Computed values

When Mg₄SnTeSe₄ in Cm is calculated with HSE06 hybrid DFT (remark: doubtful: the cell and its end members may not have kept one structure), the alloy formation enthalpy from the Imm2 parent compounds Mg₄SnTe₅ and Mg₄SnSe₅ is 6.601 meV/atom.